Q: What does r²SCAN+rVV10 give for Mg4CoNiO6 [C2/m]?
A: The largest spin moment on one atom is 2.629 μB.

Task: estimate the PBEsol+DMFT result for L12 CrPt3 [Pm-3m] (+1.5% biaxial strain in the (001) plane, other dimensions held).
Answer: largest lasting moment of a d shell in the paramagnet 3.680 μB and largest instantaneous moment of a d shell 3.891 μB

Task: estimate the r²SCAN+SOC result for MgCd5Pt4Au2 [I4/mmm].
Answer: density of states within about 0.4 eV of the Fermi level 0.273 states/eV per atom and energy of mixing from Mg3Pt2Au and Cd3Pt2Au in the P4/mmm structure -4.495 meV/atom

Task: estimate the HSE03 result for Ni$_{2}$B [I4/mcm] (-1% biaxial strain in the (001) plane).
Answer: calculated band gap 0.00 eV
Experimentally, unstrained Ni2B (I4/mcm) has a band gap of 0 eV (metallic, no gap).

Q: What does PET-OMat-S (machine-learned potential) give for SrTiN$_{2}$ [P4/nmm]?
A: The volume is 14.8 Å³ per atom.

Q: What does HSEsol give for B1 NaCl?
A: The calculated smallest direct gap is 6.406 eV.
As measured, it has a band gap of 8.8 eV (cubic).

Q: What does SevenNet-l3i5 (machine-learned potential) give for Li2MgSnSe4 [I-4]?
A: The lowest optical phonon at the zone centre (negative if imaginary) is 68.16 cm⁻¹.

Q: What does HSE give for LaPtAs [I41md] (+1.5% biaxial strain in the (110) plane)?
A: The calculated band gap is 0.00 eV.

Q: What does Stillinger-Weber (force field) give for Cd8S2Te5Se [P1]?
A: The transverse speed of sound in a polycrystal is 2.084 km/s and the elastic Debye temperature is 220.8 K.

Task: estimate the HSE result for RbICl$_{2}$ [P6$_{3}$/mmc].
Answer: calculated smallest direct gap 3.404 eV and hole mass (harmonic mean over directions) 2.208 m_e

Q: What does GGA-PBEsol give for Ba$_{4}$Po$_{3}$Te [Pm$\bar{3}$m]?
A: The electron effective mass is 0.34 electron masses.

Task: estimate the PET-OMat-S (machine-learned potential) result for Ca4CdAs [P4/mmm].
Answer: elastic constant C44 10.03 GPa and Poisson's ratio (Hill average) 0.323

Task: estimate the r²SCAN result for MgZnGeO$_{4}$ [Cmc2$_{1}$].
Answer: mean distance from Zn to its 4 nearest neighbours 2.073 Å

Q: What does MGGAC give for Li$_{2}$ZrCl$_{6}$ [R$\bar{3}$] (remark: doubtful)?
A: The electron effective mass is 3.56 electron masses.

Q: What does r²SCAN give for ordered BeCd$_{0.5}$Zn$_{1.5}$Te$_{3}$ [P3m1] (+1.5% shear strain between [1-100] and [11-20])?
A: The static dielectric constant is 9.9.

Task: estimate the vdW-DF-C09 result for HfSnS$_{4}$ [P3m1] (+0.75% biaxial strain in the (0001) plane).
Answer: energy relative to the unstrained cell 1.220 meV/atom and mean in-plane stress, positive in tension 1.141 GPa